crystal, symmetry, functional, remark, volume [Å³/atom]
ordered Si0.5Sn0.5, P3m1, SevenNet-0 (machine-learned potential), -, 27
SnGe7Si4, P1, DFT-PBEsol, doubtful: it relaxed to a cell whose proportions differ from the given one's by over 8%, 23
ordered Sn0.875Ge0.125, I-42m, DFT-PBEsol, -, 26
ordered Cd0.8Zn0.2Se, R-3m, DFT (r2SCAN), -, 22
TaNbMoP3, R3, r2SCAN+SOC, -, 15
SrHfCuAs2, I-4m2, PET-OMat-S (machine-learned potential), -, 23
K2YScTe4, P2/m, DFT-PBEsol, -, 33
LaCuSb, I41md, MACE-MPA-0 (machine-learned potential), -, 25
Hf3WN4, Cmmm, HISS, -, 11
Mo5Cu, P4/mmm, DFT-PBEsol, -, 15
ordered Hf0.5Zr0.5RhP, R3m, DFT (LDA), -, 17
RaAu2I6, I4/mmm, SCAN+rVV10, doubtful: the cell's symmetry or starting geometry may have kept it from a lower structure, 37
ordered PbSnS1.5Te0.5, Pmmm, DFT (r2SCAN), -, 28
LiVO2, P63/mmc, PET-OMAD-S (machine-learned potential), -, 8
Pb2HgSnTe4, R3m, PET-MAD-S 1.6 (machine-learned potential), -, 33
AgZnInS3, Cm, DFT-PBEsol, -, 22